atomic H adsorbed on Si-terminated NbSi2(10-12) precovered with 13.7 O per nm², 1.53 nm² cell by rev-vdW-DF2 (remark: the surface itself rearranges; the layer rearranges into a lower form than its reference; may include a further rebuilding of the surface) => net charge of the adsorbed species by Bader analysis -0.58 e, ΔΦ (after minus before adsorption) 0.00 eV, highest harmonic vibrational frequency of the adsorbate 1554 cm⁻¹